AsCs₂IRb₂ in Cm was studied in MS-PBEl (remark: doubtful: it includes the strain energy of another functional's geometry), where its mixing enthalpy with respect to R3̄m Cs₄AsI and R3̄m Rb₄AsI equals 3.873 meV/atom.